Computed values

At the DD-PBE0 on HSE06 geometries level, the Mn_Ga–N_i complex in wurtzite GaN in P63mc (charge +1, spin 2, about Cs symmetry, nucleus: Ga with 4 N at 1.90 to 2.01 Å, 3.44 Å from the atom with the most spin, mean of 2 alike) (remark: a state with opposed spins is lower; not HSE06's ground state) shows a CQ(⁶⁹Ga) of 51.3 MHz and a ∫(ρ↑ − ρ↓) dV over the atom's Voronoi cell of 0.030 electrons.
At the DD-PBE0 on HSE06 geometries level, Pd_Ga in beta-Ga2O3 (charge -1, spin 1, on the Ga site with 6 O at a mean 2.00 Å, about Cs symmetry, nucleus: Ga with 4 O at 1.84 Å, 3.29 Å from the atom with the most spin) (remark: the sign means little, as η is near 1) shows a CQ(⁶⁹Ga) of -21.2 MHz.